Compound; Symmetry; System; Theory; Magnetic moment [μB/atom]
Ru2Pt2PdMn2Ni; C2/m, no. 12; constrained to the Fe2Pt2PdMn2Ni lattice; r2SCAN; 1.25
Co7Sn; Fm-3m; on the lattice of Pd7Sn; optB88-vdW+SOC; 1.44
Fe2CoNiB4; Amm2; +0.5% biaxial strain in the (010) plane; PBEsol; 0.15
CoPtAl2; P21; -; PBEsol; 0.15
ordered FeSn0.8Si0.2; P4/mmm, no. 123; -; r2SCAN; 0.64
Ga2CrTeO8; Cmmm, no. 65; ε_biax = +2.4% in the (001) plane; LAK; 0.17
CsCl-type cobalt monosilicide; -; +1.6% uniaxial strain parallel to [001]; r2SCAN; 0.45
Cs2NaMnClF5; I4mm, no. 107; -; PBEsol; 0.40
Re4Mn9Co; P63/mmc; -; PBE; 1.84
Co2CrGaO6; R3, no. 146; -; HSE12s; 0.30
FeSeSN3Cl2; P-1, no. 2; -; vdW-DF; 0.38
MnIn; P4/mmm, no. 123; -; TPSS; 1.59
rutile vanadium dioxide; P4_2/mnm, no. 136; +1.5% uniaxial strain parallel to [110]; HSE06; 0.33
TiTaNbCo; F-43m, no. 216; constrained to the TiTaMoCo lattice; rSCAN; 0.10
Ti2Cr2C3; R3m; -; r2SCAN; 0.35
RbIrAsO6; P312; -; OFR2; 0.20